Calculated properties

amorphous SiO2 with 4.1×10¹⁴ OH/cm², reaction O-H* + HfCp(NMe2)3 → O-Hf(C5H5)(NMe2)2* + HNMe2 (HfCp(NMe2)3 = (cyclopentadienyl)tris(dimethylamido)hafnium) at a full inhibitor layer of (dimethylamino)trimethylsilane (bound by SiMe3(NMe2) + H* → SiC3H9* + C2H7N; 2.8 per nm²), 1.45 nm² periodic slab, gas held at 10 Pa by transition-state theory on r2SCAN+rVV10 (remark: not checked against measurements; from a constrained structure, not a true saddle; one patch of a glass that a learned potential made; the slab has a lower form; with estimated vibrations) → Arrhenius activation energy of the reaction from the adsorbed state (250 °C) 2.24 eV, log10 of the prefactor of the reaction from the adsorbed state in s⁻¹ (250 °C) 10.2, log10 of the rate constant of the reaction from the adsorbed state in s⁻¹ (250 °C) -11.4, log10 of the reaction probability per collision (250 °C) -25.5